Calculated properties

| compound | case | functional | remark | result |
|---|---|---|---|---|
| a-SiO$_2$ with an OH site density of 4.1 sites/nm² | reaction O-H* + Ru(cymene)(chd) → O-Ru(chd)(cymene·H)* (Ru(cymene)(chd) = (1,3-cyclohexadiene)(p-cymene)ruthenium) at a full inhibitor layer of acetic acid (bound by AcOH + OH* → C2H3O2* + H2O; 3.4 per nm²), less one molecule per cell,, 1.45 nm² supercell | optB88-vdW//r²SCAN+rVV10 | not checked against measurements; an unconfirmed saddle; one patch of a glass that a learned potential made; the slab has a lower form | transition-state energy (relative to the separated reactants) 0.63 eV; activation barrier (from the adsorbed state) 1.84 eV; shift of the transition-state energy by the inhibitor (inhibited less uninhibited surface, each at its best site) 0.70 eV |
| bare Ru(0001) surface | reaction [C5H14NSi]* + Hf(NMe2)4 → NMe2* + [C5H14NSi]Hf(NMe2)3* (Hf(NMe2)4 = tetrakis(dimethylamido)hafnium) at a full inhibitor layer of (dimethylamino)trimethylsilane (bound by SiMe3(NMe2) → SiC5H14N* + ½ H2; 1.9 per nm²), 1.57 nm² supercell | rev-vdW-DF2//r²SCAN+rVV10 | not checked against measurements; from a constrained structure, not a true saddle | transition-state energy (relative to the separated reactants) 1.61 eV; activation barrier (from the adsorbed state) 2.19 eV |